First-principles data

At the finite-field PBEsol level, those unreacted N-H bonds that were held in place (7 per cell) around the step N-H* + Hf(NMe2)4 → N-Hf(NMe2)3* + HNMe2 on amorphous Si3N4 with 4.3 NH2/nm² and 4.3 NH/nm² (1.2 nm² cell) (remark: not checked against measurements; one small patch, and a learned potential made the glass; the product may have lower forms; each bond is taken as a local mode) shows a sum of the infrared intensities of their stretching vibrations after the step, for light polarized along the surface normal of 23 km/mol.
According to finite-field PBEsol, those unreacted O-H bonds that were held in place (2 per cell) around the step O-H* + Si(nPr)(OMe)3 → O-Si(nPr)(OMe)2* + MeOH on (101) surface of α-cristobalite SiO2 with 4.9 Q³ silanols/nm² (1.6 nm² cell) (remark: not checked against measurements; each bond is taken as a local mode) has a ΣI_IR of their stretches (before the step, E ∥ surface normal) of 12 km/mol.
According to finite-field PBEsol, those unreacted O-H bonds that were held in place (1 per cell) around the step O-H* + HfCl4 → O-HfCl3* + HCl on Si0.5Ge0.5(100), with OH on each dimer's Si and H on its Ge, on alternate sides of the row (1.2 nm² cell) (remark: not checked against measurements; one random arrangement of the alloy; each bond is taken as a local mode) has a ΣI_IR of their stretches (before the step, E ∥ surface normal) of 18 km/mol.
According to finite-field PBEsol, those unreacted O-H bonds that were held in place (5 per cell) around the step O-H* + O-HfCl3* → (O)2HfCl2* + HCl (earlier: HfCl4 binds at O-H and loses Cl as HCl) on hydroxylated (0001) surface of hexagonal La2O3 with 10.0 OH groups per square nanometer (1.2 nm² cell) (remark: not checked against measurements; one of several forms of this termination; the product may have lower forms; each bond is taken as a local mode) has a sum of the infrared intensities of their stretching vibrations after the step, for light polarized along the surface normal of 87 km/mol.
At the finite-field PBEsol level, those unreacted Ge-H bonds that were held in place (5 per cell) around the step Ge-H* + MoO2Cl2 → Ge-MoO2Cl* + HCl on H-passivated Ge(100)-2×1 surface made up of H–Ge–Ge–H dimers (1.3 nm² cell) (remark: not checked against measurements; each bond is taken as a local mode) shows a ΣI_IR of their stretches (before the step, E ∥ surface normal) of 127 km/mol.